First-principles data

A (0 0 1)-oriented surface of Zr8Au (#139) (8.4 Å film) was studied in HSE (remark: doubtful: it includes the strain energy of another functional's geometry), where its surface energy equals 1.47 J/m2.
A (10-10)-oriented surface of Sc2MnRh3 (#164) (11.5 Å film) was studied in AM05 (remark: doubtful: it includes the strain energy of another functional's geometry), where its surface energy equals 2.20 J/m2.
Within r²SCAN, a (1 0 0)-oriented surface of TiIr2 (#65) (7.7 Å film) is found to have a surface energy of 3.18 J/m2.
A (1 0 0)-oriented surface of SrAg5In (#119) (7.2 Å film) was studied in HSEsol (remark: doubtful: it includes the strain energy of another functional's geometry), where its surface energy equals 0.89 J/m2.
A (1 0 0)-oriented surface of HfPt7 (#139) (7.9 Å film) was studied in GGA-PBEsol, where its surface energy equals 2.34 J/m2.
The (001) surface of MgScNi (Cmcm) (9.4 Å film) was studied in DFT-LDA (remark: doubtful: it includes the strain energy of another functional's geometry), where its surface energy equals 1.46 J/m2.
Within r2SCAN+SOC, the (110) surface of Au8Ge (I4/mmm) (12.3 Å film) (remark: doubtful: it includes the strain energy of another functional's geometry) is found to have a surface energy of 1.02 J/m2.
A (11-20)-oriented surface of CsCrSe2 (#166) (5.8 Å film) was studied in r2SCAN+rVV10 (remark: doubtful: it includes the strain energy of another functional's geometry), where its surface energy equals 0.56 J/m2.
Within r2SCAN+rVV10, a (0 1 0)-oriented surface of Sr2ZrO4 (#55) (15.3 Å film) is found to have a surface energy of 1.44 J/m2.
Within r²SCAN, the (11-20) surface of HgZn3S3Te (P3m1) (8.0 Å film) is found to have a surface energy of 0.22 J/m2.
Within SCAN+rVV10, a (0 1 0)-oriented surface of LuH2O2Cl (#11) (6.9 Å film) (remark: doubtful: it includes the strain energy of another functional's geometry) is found to have a surface energy of 0.75 J/m2.
Within HSEsol, a (1 1 0)-oriented surface of Sc8RuCu2 (#12) (13.4 Å film) (remark: doubtful: it includes the strain energy of another functional's geometry) is found to have a surface energy of 1.68 J/m2.